Calculated properties

Within HSE, Zr substituting for Hf in HfRu3C (space group Pm-3m) (1 in 8) (remark: doubtful: it includes the strain energy of another functional's geometry) is found to have a ΔE_sub of 0.14 eV. A gold-for-tin substitution (Au_Sn) in Ruddlesden-Popper Ba₂O₄Sn (1 out of 5) was studied in HSE, where its ΔE_sub equals 6.56 eV.